DFT results

Crystal  Space group  System  Method  Remark  Result
glassy ZnSnO₃  -  reaction Zn-O + H2O → Zn-OH + H-O of one molecule with one Zn-O bond, for cleavage of one typical Zn–O bond of length 2.06 Å, Zn center bound to 5 O, departing O bound to 2 Sn and 2 Zn, angles at O of 104°, 109° and 110° to the bond  PBE0-D3(BJ) on r2SCAN+rVV10 geometries  a learned potential made the glass  calculated gap of the cell at Γ (before the molecule comes) 3.16 eV; calculated gap of the cell at Γ (with the molecule beside it, before it reacts) 2.82 eV; calculated gap of the cell at Γ (in the product) 2.88 eV
diamond cubic Si  Fd-3m  Sn on Si's site next to interstitial N, net spin 1 μB at charge 0 and 0 μB at charge -1, in a metastable form at charge 0  HISS  this method missed its lab check  transition level above valence band (0/-1) 1.35 eV; transition level below conduction band (0/-1) 0.07 eV
ruthenium monosilicide (RuSi)  Pm3̄m, no. 221  vacancy-mediated yttrium diffusion, substitutional on the Ru site, paired with V_Ru  optB86b-vdW on r2SCAN geometries  not checked against measurements; an upper bound; activation energies built on it missed their lab check  migration barrier (in all three dimensions) 3.12 eV; top of the highest hop in which the guest moves (above the lowest guest-vacancy pair) 2.01 eV
polar Pca2₁ ZrO₂ containing Mg on 6.25% of cation sites together with compensating O-site vacancies on 3.12% of O sites  -  epitaxially strained to the (001) plane of the polar phase at 0% biaxial strain, in its own lowest-energy orientation, single Zr₃₀Mg₂O₆₂ SQS  r²SCAN  not checked against measurements; the best-oriented polar phase is strongly distorted  calculated band gap (counting any defect levels) 4.32 eV